{"compound": "β-Si3N4(10-10) with 0.8 HF/nm² adsorbed on the bare surface", "system": "1.32 nm² supercell", "method": "rev-vdW-DF2//r2SCAN+rVV10", "remark": "a rebuilt layer, which a real surface needn't reach", "change in vacuum level on surface modification, aligned to the potential in the slab interior [eV]": -0.09}
{"compound": "reorganized form of the bare monoclinic HfO2 (001) facet after HCl adsorption to a coverage of 8.5 nm⁻²", "system": "1.05 nm² supercell", "method": "r2SCAN+rVV10", "remark": "a rebuilt layer, which a real surface needn't reach", "change in vacuum level on surface modification, aligned to the potential in the slab interior [eV]": 1.09}
{"compound": "Si(111), H-capped at every top Si atom, with I in place of 0.9 H per nm²", "system": "1.15 nm² supercell", "method": "HSE06//r2SCAN+rVV10", "remark": "r2SCAN+rVV10 missed its lab check on level shifts", "change in vacuum level on surface modification, aligned to the potential in the slab interior [eV]": 0.19}
{"compound": "GaN(0001) (initially 0.75 ML OH + 0.25 ML H2O filling the Ga top sites) with 2.9 Br atoms per nm² in place of OH", "system": "1.05 nm² supercell", "method": "RPBE//r2SCAN+rVV10", "remark": "a rebuilt layer, which a real surface needn't reach; the polar slab has an unscreened field; the starting surface has a lower form", "change in vacuum level on surface modification, aligned to the potential in the slab interior [eV]": 0.47}
{"compound": "initially bare AlN(10-10), after adsorbing 19.4 F per nm²", "system": "0.93 nm² cell", "method": "rev-vdW-DF2//r2SCAN+rVV10", "remark": "a rebuilt layer, which a real surface needn't reach", "change in vacuum level on surface modification, aligned to the potential in the slab interior [eV]": 2.17}
{"compound": "initially clean bixbyite In2O3(111) with 6.8 O atoms per nm² each replaced by 2 Cl", "system": "1.78 nm² supercell", "method": "r2SCAN+rVV10", "remark": "a rebuilt layer, which a real surface needn't reach", "change in vacuum level on surface modification, aligned to the potential in the slab interior [eV]": 1.28}
{"compound": "surface formed by adsorbing 0.8 HF per nm² on fluorinated rutile SnO2(110) with terminal and bridging F coverages of 4.7 and 4.7 nm⁻², respectively", "system": "1.29 nm² supercell", "method": "HSE06//r2SCAN+rVV10", "remark": "sensitive to the slab's thickness", "change in vacuum level on surface modification, aligned to the potential in the slab interior [eV]": 0.00}
{"compound": "(0001)-oriented α-quartz SiO2 taken from a bare surface of siloxane bridges to a loading of 2.8 adsorbed HBr per nm²", "system": "1.44 nm² supercell", "method": "rev-vdW-DF2//r2SCAN+rVV10", "remark": "a rebuilt layer, which a real surface needn't reach", "change in vacuum level on surface modification, aligned to the potential in the slab interior [eV]": -0.21}